DFT results

Crystal & Theory & Remark & Thermodynamic threshold (T = 0 K) [eV] \\
\hline
gas-phase dissociative ionization e⁻ + Ge(NMe2)3 → Ge(NMe2)2⁺ + NMe2 + 2 e⁻ & ωB97M-V//ωB97X-D3(BJ) & not checked against measurements & 8.34 \\
gas-phase negative ion formation via e⁻ + CHClI → CClI + H⁻ & ωB97M-V//ωB97X-D3(BJ) & not checked against measurements & 3.03 \\